DFT results

1. a-SiO2 (4.1 OH/nm²), C atom (in C3H8HfN; bonded to 2 H, N and C) of the adsorbed product of the step O-H* + (O)2Hf(NEtMe)2* → (O)3Hf(NEtMe)* + HNEtMe (earlier: Hf(NEtMe)4 binds at O-H and loses NEtMe as HNEtMe, then the grafted group loses NEtMe as HNEtMe to another O-H), areal coverage of 0.69 per square nanometer: r2SCAN ΔSCF on r2SCAN+rVV10 geometries (remark: not checked against measurements; one small patch, and a learned potential made the glass; the surface is metastable, as it has a lower form; the product may have lower forms) C 1s core-level shift with respect to C bound to 2 H, N and C in gaseous TEMAH 0.52 eV, initial-state part of the C 1s shift (relative to C bonded to 2 H, N and C in gaseous Hf(NEtMe)4) 0.94 eV, final-state (screening) part of the C 1s shift (relative to C bonded to 2 H, N and C in gaseous Hf(NEtMe)4) -0.42 eV
2. bare Ru(0001) slab, C atom (in CH3AlCl; bonded to 3 H and Al) of reacted AlMeCl2 (split into CH3AlCl (on Ru) and Cl (on Ru)), areal coverage of 0.99 per square nanometer: r2SCAN ΔSCF on r2SCAN+rVV10 geometries (remark: not checked against measurements; other products may be lower) core-level C 1s binding-energy shift (relative to C bonded to 3 H and Al in gaseous AlMeCl2, after adding the adsorbate-free surface's work function) -2.37 eV, initial-state part of the C 1s shift (relative to C bonded to 3 H and Al in gaseous AlMeCl2, after adding the adsorbate-free surface's work function) -0.31 eV, final-state (screening) part of the C 1s shift (relative to C bonded to 3 H and Al in gaseous AlMeCl2, after adding the adsorbate-free surface's work function) -2.06 eV
3. HfO2(-111) (monoclinic, clean surface), C atom (in C9H24HfN3; bonded to 3 H and N; C-N 1.48 Å; one of 2 alike) of the adsorbed product of the step Hf(NEtMe)4 → Hf(NEtMe)3* + NEtMe*, areal coverage of 0.76 per square nanometer: r2SCAN ΔSCF on r2SCAN+rVV10 geometries (remark: not checked against measurements; the product may have lower forms) C 1s BE shift with respect to C attached to 3 H and one N in gas-phase tetrakis(ethylmethylamino)hafnium 0.00 eV, initial-state term ΔE_init of the C 1s binding-energy shift from C with 3 H and one N as nearest neighbours in Hf(NEtMe)4 vapour 1.08 eV, C 1s final-state shift vs. C bonded to 3 H and N in TEMAHf vapor -1.08 eV
4. hydroxylated α-Al2O3(0001) slab carrying 15.3 bridging OH groups per square nanometer of surface, C atom (in C6H15O3Si; bonded to 2 H, O and C; one of 3 alike) of the adsorbed product of the step O-H* + Si(OEt)4 → O-Si(OEt)3* + EtOH, areal coverage of 0.73 per square nanometer: r2SCAN ΔSCF on r2SCAN+rVV10 geometries (remark: not checked against measurements; the product may have lower forms) core-level C 1s binding-energy shift (relative to C bonded to 2 H, O and C in gaseous Si(OEt)4) -0.67 eV, initial-state part of the C 1s shift (relative to C bonded to 2 H, O and C in gaseous Si(OEt)4) 0.15 eV, final-state (screening) part of the C 1s shift (relative to C bonded to 2 H, O and C in gaseous Si(OEt)4) -0.82 eV
5. a-InGaZnO4 (6.9 OH/nm²), C atom (in C2H5Zn; bonded to 3 H and C) of the adsorbed product of the step O-H* + ZnEt2 → O-ZnEt* + C2H6, areal coverage of 0.86 per square nanometer: r2SCAN ΔSCF on r2SCAN+rVV10 geometries (remark: not checked against measurements; one small patch, and a learned potential made the glass; the surface is metastable, as it has a lower form; the product may have lower forms) core-level C 1s binding-energy shift (relative to C bonded to 3 H and C in gaseous ZnEt2) -0.97 eV, initial-state part of the C 1s shift (relative to C bonded to 3 H and C in gaseous ZnEt2) -0.07 eV, final-state (screening) part of the C 1s shift (relative to C bonded to 3 H and C in gaseous ZnEt2) -0.90 eV
6. bare Si(100), with buckled dimers (p(2×2)), C atom (in C4F6, which has no bond to the surface; bonded to 2 F and 2 C; one of 2 alike) of reacted octafluorocyclobutane (split into C4F6 (with no bond to the surface) and 2 × F (on Si)), coverage 0.85 per nm²: HSE06 ΔSCF on r2SCAN+rVV10 geometries (remark: not checked against measurements; other products may be lower) core-level C 1s binding-energy shift (relative to C bonded to 2 F and 2 C in gaseous C4F8) -1.21 eV
7. Mo(110)-(2×1) with 0.5 ML of O in threefold hollow sites, C atom (in C5H7O2; bonded to 3 H and C; one of 2 alike) of reacted acetylacetone (enol) (split into C5H7O2 (on Mo) and H (on Mo)), areal coverage of 0.89 per square nanometer: PBEsol ΔSCF on r2SCAN+rVV10 geometries (remark: not checked against measurements; other products may be lower) core-level C 1s binding-energy shift (relative to C bonded to 3 H and C in gaseous Hacac, 1.49 Å from its heavy neighbour, after adding the adsorbate-free surface's work function) -0.87 eV
8. bare, unpassivated (100) TiN, C atom (bonded to 2 O and C, and to N of the surface) of intact adsorbed tBuCOOH, areal coverage of 0.86 per square nanometer: RPBE ΔSCF on r2SCAN+rVV10 geometries (remark: not checked against measurements; at best metastable, as a reacted form is lower; the hole is probably overscreened in this small cell) core-level C 1s binding-energy shift (relative to C bonded to 2 O and C in gaseous tBuCOOH, after adding the adsorbate-free surface's work function) -3.31 eV
9. ZrO2(-111) (monoclinic, clean surface), C atom (bonded to H, 2 C and Ru; one of 7 alike) of intact adsorbed Ru(EtCp)2, areal coverage of 0.75 per square nanometer: HSE06 ΔSCF on r2SCAN+rVV10 geometries (remark: not checked against measurements) core-level C 1s binding-energy shift (relative to C bonded to H, 2 C and Ru in gaseous Ru(EtCp)2, 1.43, 1.43 and 2.18 Å from its heavy neighbours) 0.12 eV
10. bare Ir(111) slab, C atom (bonded to 2 H and 2 C; C-C 1.52 Å) of intact adsorbed BuSH, areal coverage of 0.98 per square nanometer: r2SCAN ΔSCF on r2SCAN+rVV10 geometries (remark: not checked against measurements) core-level C 1s binding-energy shift (relative to C bonded to 2 H and 2 C in gaseous BuSH, 1.52 and 1.53 Å from its heavy neighbours, after adding the adsorbate-free surface's work function) -0.74 eV, initial-state part of the C 1s shift (relative to C bonded to 2 H and 2 C in gaseous BuSH, 1.52 and 1.53 Å from its heavy neighbours, after adding the adsorbate-free surface's work function) 1.12 eV, final-state (screening) part of the C 1s shift (relative to C bonded to 2 H and 2 C in gaseous BuSH, 1.52 and 1.53 Å from its heavy neighbours, after adding the adsorbate-free surface's work function) -1.86 eV